Simulation summary

Q: What does HSE06 give for Sc₃InSe₃S₃ (space group R3) ((1+1) SL)?
A: The volume is 23 Å³ per atom.

Q: What does r²SCAN give for La2Ir3NiAs4 (space group P-4m2)?
A: The calculated band gap is 0.0 eV.

Q: What does HISS give for NiSiGe (space group P4/nmm) ((1+1) SL)?
A: The density of states within about 0.4 eV of the Fermi level is 0.229 states/eV per atom.

Task: estimate the r²SCAN result for V₅Ru (space group Cmmm).
Answer: formation energy -0.3 eV per atom